{"compound": "Ga3InCd2S8", "space_group": "C2, No. 5", "method": "PBE0", "remark": "doubtful: it includes the strain energy of another functional's geometry", "formation energy referenced to the Ama2 phases of CdIn2S4 and CdGa2S4 [meV/atom]": -14.83}